Simulation summary

Compound; Symmetry; Case; Theory; Remark; Result; observed
CoCuInSc(110) slab; F-43m; slab thickness = 8.8 Å; DFT (PBEsol); -; γ_surf 1.43 J m⁻²; -
Cu2MoSe4; P-42m; sheet, 1 layer; DFT (LDA); -; electron affinity 4.53 eV; -
AgAuMgSr(11-20) slab; R3m; slab thickness = 14.0 Å; DFT (r2SCAN); -; E_vac − E_F 3.43 eV; -
Bi2In2Sb2Se9; C2/m; -; optB86b-vdW; -; calculated energy band gap 0.31 eV; -
AgInTe2; I-42d; -; SCAN0; -; "calculated largest E_g near the Fermi energy 1.669 eV; calculated HOMO-LUMO energy gap ΔE_HL 1.669 eV"; band gap = 0.97 eV (chalcopyrite, 300 K)
Rh3Sn4; P-1; -; hybrid DFT (HSE06); -; DOS within ~0.4 eV of E_F 0.387 states/eV per atom; -
CeCu2LiP2; -; film with its surfaces parallel to the (11-20) planes, thickness ≈ 8 Å; DFT (PBEsol); -; net magnetization 0.15 μ_B/atom; -
S2Se2SnV; Cm; selenium-site nitrogen (next to 1 Sn and 2 V), substituted fraction x = 1/12; HSE06+D3(BJ); -; "net μ_spin per cell 5.268 μB; largest on-site spin moment 1.463 μB"; -
O7P2Zr(001) slab; Pnnm; slab thickness = 5.4 Å; r²SCAN+rVV10; -; γ_surf 1.13 J m⁻²; -
SrIn2SnO6; R-3; (11-20) surface, 5.5 Å film; MACE-MPA-0 (machine-learned potential); -; γ_surf 0.88 J m⁻²; -
SrV2O6; C2/m; (110) surface, 10.0 Å film; hybrid DFT (HSE06); doubtful: the cells may differ in a second way, such as a distortion that only some of them made, so their differences needn't come from the stated change; calculated energy band gap 4.15 eV; -
As4La2MgPd3; P-4m2; neutral missing palladium atom (4-fold site), 40-atom simulation cell, with respect to the elemental phases; optB88-vdW; doubtful: it includes the strain energy of another functional's geometry; formation energy 1.04 eV; -